Calculated properties

r2SCAN gives Al2 As2 In3 N3 [No. 160] a density of 5.452 g/cm3, a mean nearest-neighbour distance of 2.165 angstrom, an a-axis length of 3.660 angstrom, a lattice parameter c of 46.49 angstrom and an average nearest-neighbor distance at the 4-coordinate N site of 2.167 angstrom.

PBEsol gives SrPbP [P4/nmm] a density of 6.202 g/cm3, a mean nearest-neighbour distance of 2.698 angstrom, an a-axis length of 4.377 angstrom, a lattice parameter c of 9.108 angstrom and a mean distance between the Pb site and its first-shell neighbors of 2.546 angstrom.

r2SCAN predicts that C4 Hf1 Ta2 W1 [No. 25] has a density of 14.32 g/cm3, a mean nearest-neighbour distance of 2.218 angstrom, an a-axis length of 3.162 angstrom, a b-axis lattice constant of 4.476 angstrom, a lattice parameter c of 6.327 angstrom and an average nearest-neighbor distance at the 6-coordinate W site of 2.237 angstrom.

r2SCAN predicts that Cs3 S4 Ta1 [No. 217] has a density of 3.892 g/cm3, a mean nearest-neighbour distance of 2.723 angstrom, an a-axis length of 8.453 angstrom and an average nearest-neighbor distance at the 4-coordinate Cs site of 3.454 angstrom.

r2SCAN gives ZrRh2Li [P4/mmm] a density of 8.441 g/cm3, a mean nearest-neighbour distance of 2.703 angstrom, an a-axis length of 4.165 angstrom, a lattice parameter c of 3.446 angstrom and an average nearest-neighbor distance at the 12-coordinate Li site of 2.784 angstrom.

PBEsol predicts that Ga2 Mg1 [No. 15] has a density of 4.953 g/cm3, a mean nearest-neighbour distance of 2.851 angstrom, an a-axis length of 8.726 angstrom, a b-axis lattice constant of 5.069 angstrom, a lattice parameter c of 6.542 angstrom and a conventional unit cell angle β of 130.6 deg.

r2SCAN gives Co3 Rh1 [No. 221] a density of 9.765 g/cm3, a mean nearest-neighbour distance of 2.562 angstrom, an a-axis length of 3.623 angstrom and an average nearest-neighbor distance at the 12-coordinate Co site of 2.562 angstrom.

r2SCAN predicts that Ag1 Cu2 Pt4 Ti3 [No. 47] has a density of 12.97 g/cm3, a mean nearest-neighbour distance of 2.692 angstrom, an a-axis length of 2.821 angstrom, a b-axis lattice constant of 3.656 angstrom, a lattice parameter c of 14.39 angstrom and a mean interatomic distance between copper and its 12 nearest neighbouring atoms of 2.722 angstrom.